Calculated properties

formula & case & functional & remark & core-level Ga 2p binding-energy shift (relative to its element's mean in the defect-free film, mean over 5 sites where that is Ga) [eV] & core-level Ga 2p binding-energy shift (relative to its element's mean in the defect-free film, lowest of 5 sites where that is Ga) [eV] & core-level Ga 2p binding-energy shift (relative to its element's mean in the defect-free film, highest of 5 sites where that is Ga) [eV] \\
\hline
a-InGaZnO4 (cooling rate 270 K/ps) & nearest metal to an H on metal at an O vacancy holding two H (charge +2) & HSE06 ΔSCF on r2SCAN geometries & not checked against measurements; a learned potential made the glass; without the cell's charged background, about 0.2 eV higher per unit of positive charge; some sites include a lasting rearrangement of the glass & 0.42 & 0.19 & 0.63 \\